Within r2SCAN, In₂AuPt (P3̄m1, trigonal) is found to have a number of electrons in occupied 5d states per Pt atom of 9.1, a platinum 5d band centre (filled states only, Fermi level at zero) of -3.42 eV, a number of electrons in occupied 5d states per Au atom of 9.6, a gold 5d band centre (filled states only, Fermi level at zero) of -5.07 eV, a number of electrons in occupied 5s states per In atom of 1.3 and an indium 5s band centre (filled states only, Fermi level at zero) of -5.51 eV.
Zn₂LaAs₂ (P3̄m1, trigonal) was studied in r2SCAN, where its B_0 equals 74 GPa.
Within r2SCAN, HfTl₂Si₂O₇ (P2₁/m, monoclinic) is found to have a hole mass along the a-axis of 1.2 mₑ, a b-axis hole effective mass of 1.7 mₑ and an effective mass of holes along c* of 20 mₑ.
PdIrLa (Imma, orthorhombic) was studied in r2SCAN, where its B_0 equals 150 GPa.
Within r²SCAN+rVV10, PaPtRbSe₃ (Cmcm, orthorhombic) is found to have an average volume per atom of 26.6 A^3/atom.
Within r2SCAN, PtPd₂Co₂ (Immm, orthorhombic) is found to have a principal component of the electric field gradient at the cobalt site of -4.95 ×10²¹ V/m², a Co quadrupolar asymmetry parameter η_Q of 0.10, an absolute value of eQV_zz/h at the cobalt nucleus of 50.3 MHz, a Co NQR frequency ν_NQR (highest line) of 10.8 MHz, a principal component of the electric field gradient at the palladium site of 1.88 ×10²¹ V/m² and a Pd quadrupolar asymmetry parameter η_Q of 0.62.
Within r2SCAN, AlMn₅Ta₂B₂ (P4/mbm, tetragonal) is found to have an enthalpy of formation of -0.34 eV per atom.
Within r2SCAN, Ga₄Rh₅Ge (P4/mmm, tetragonal) is found to have a ρλ product along the least favorable axis of 17.4 ×10⁻¹⁶ Ω m².